scheelite-type zirconium orthogermanate(101) surface, ZrO termination above O by r2SCAN => displacement of surface zirconium atoms away from the middle of the slab -0.30 Å, displacement of surface oxygen atoms away from the middle of the slab 0.24 Å
CuAlO(AsO4) (#14), (100) face, Cu termination above O by r2SCAN => displacement of surface copper atoms away from the middle of the slab -1.08 Å